formula  symmetry  method  remark  result
intermetallic Sc$_2$PdGa$_2$  P4/mbm, no. 127  optB88-vdW  -  calculated energy gap 0.0 eV
SrNbPS$_2$  P4/mmm, no. 123  SevenNet-l3i5 (machine-learned potential)  without LO-TO splitting  highest-frequency Γ mode without LO–TO splitting 375 cm-1